Computed values

compound  symmetry  theory  remark  formation energy [eV per atom]
tetragonal AgPt5  P4/mmm  GGA-PBEsol  -  0.01
orthorhombic N3Sc2Ti  Immm  r²SCAN+rVV10  -  -2.20
thortveitite-type Cd2O7V2  -  DFT-LDA  -  -2.21
tetragonal Ag3Al2TaTi4  P4mm  MACE-MPA-0 (machine-learned potential)  -  -0.09
monoclinic PdPt3Si2  Cm  GGA-PBEsol  -  -0.73
NaMgAs  P4/nmm  r²SCAN  -  -0.80
Nb2W2VC5  P3m1  GGA-PBEsol  -  -0.19
monoclinic HfO6Pb2Ti  Cm  GGA-PBEsol  -  -2.46
orthorhombic BeMg2SeTe3Zn  Amm2  HSE  -  -0.84
tetragonal CdHg4Se5  I-4m2  r²SCAN  -  -0.35
monoclinic AsIn4P3  Cm  WC  doubtful: it includes the strain energy of another functional's geometry  -0.20
trigonal Hf2N  P-3m1  RPA@r²SCAN  -  -1.25